Within r2SCAN+rVV10, the reaction SiH2Cl2(g) → SiH2Cl* + Cl* (dissociative adsorption; SiH2Cl goes to the C atom and Cl to the Si atom) at an atom of a step's edge and a top atom bonded to it (bare C and bare Si) on otherwise H-covered 4H-SiC(0001) with bilayer steps (2.62 nm² cell) is found to have a zero-point vibrational energy (ZPVE) correction to the adsorption energy of the reactant before it reacts of 0.01 eV and a ZPE correction to the reaction energy, separated reactants → product of 0.08 eV.